H-passivated Si(100)-2×1 surface made up of H–Si–Si–H dimers, band of the N-C stretch of CH2 bonded to C and N (mixed with the rock of CH3 bonded to C; the higher in wavenumber of 2 such; one mode per cell) at the reacting site after the step Si-H* + Hf(NEt2)4 → Si-Hf(NEt2)3* + HNEt2, cell area 1.2 nm²; r2SCAN+rVV10 (remark: not checked against measurements; the product may have lower forms); infrared intensity I⊥ (per cell, field perpendicular to the surface plane) 0.2 km/mol
clean (0001) surface of ruthenium, band of the symmetric Ru-O stretch of O bonded to C and three Ru (mixed with the motion of the slab's own bonds; skeletal bend at Ru bonded to O and 9 Ru; one mode per cell) at the reacting site before the step OMe* → O* + CH3* (earlier: OMe is adsorbed alone), cell area 1.0 nm²; rev-vdW-DF2 (remark: not checked against measurements); infrared intensity I⊥ (per cell, field perpendicular to the surface plane) 0.5 km/mol
AlN(10-10), with one OH on each top Al and one H on each top N, band of the O-H stretch of weakly hydrogen-bonded OH bonded to Al (one mode per cell) at the reacting site after the step O-H* + HfCl4 → O-HfCl3* + HCl, 0.9 nm² cell; PBEsol (remark: not checked against measurements; the product may have lower forms); infrared intensity I⊥ (per cell, field perpendicular to the surface plane) 17 km/mol
(101)-oriented alpha-cristobalite SiO₂ with 4.9 Q3 Si-OH surface sites per nm², band of the bend of OH bonded to Si (the highest in wavenumber of 3 such; one mode per cell) at the reacting site before the step Sn-O-H* + HfCl4 → Sn-O-HfCl3* + HCl (earlier: SnCl4 binds at O-H and loses Cl as HCl, then H2O replaces the grafted group's Cl with OH, releasing HCl (three times)), cell area 1.6 nm²; PBEsol (remark: not checked against measurements; rough, from few k-points); IR intensity per cell summed over both in-plane directions 40 km/mol
(0001)-oriented SiC (4H polytype) with one hydrogen atom bonded to each uppermost silicon atom, band of the skeletal bend at N bonded to two C and Hf (mixed with the skeletal bend at Hf bonded to three N and Si; torsion of CH3 bonded to N; 2 modes per cell) at the reacting site after the step Si-H* + Hf(NMe2)4 → Si-Hf(NMe2)3* + HNMe2, cell area 1.0 nm²; PBEsol (remark: not checked against measurements; the product may have lower forms; less sure, as it couples to atoms that were held); infrared intensity I⊥ (per cell, field perpendicular to the surface plane) 0.0 km/mol
clean (110) surface of molybdenum, band of the antisymmetric deformation of CH3 bonded to three Mo (mixed with the umbrella of CH3 bonded to three Mo; the lower in wavenumber of 2 such; one mode per cell) at the reacting site after the step Pt(MeCp)Me3 → Pt(MeCp)Me2* + Me*, cell area 1.1 nm²; r2SCAN+rVV10 (remark: not checked against measurements; other bonds also changed, which the equation doesn't show; the product may have lower forms); infrared intensity I⊥ (per cell, field perpendicular to the surface plane) 2.7 km/mol
clean (111) surface of rhodium, band of the rock of CH3 bonded to N (the 3rd highest in wavenumber of 3 such; one mode per cell) at the reacting site after the step SiMe3(NMe2) → SiMe3* + NMe2*, cell area 1.0 nm²; r2SCAN+rVV10 (remark: not checked against measurements; the product may have lower forms); infrared intensity I⊥ (per cell, field perpendicular to the surface plane) 0.0 km/mol
hydroxylated α-Al2O3(0001), with 15.3 bridging OH per nm², band of the torsion of OH bonded to Hf (one mode per cell) at the reacting site before the step O-H* + O-Hf(OH)3* → (O)2Hf(OH)2* + H2O (earlier: HfCl4 binds at O-H and loses Cl as HCl, then H2O replaces the grafted group's Cl with OH, releasing HCl (three times)), 1.4 nm² cell; r2SCAN+rVV10 (remark: not checked against measurements; less sure, as it couples to atoms that were held); infrared intensity I⊥ (per cell, field perpendicular to the surface plane) 26 km/mol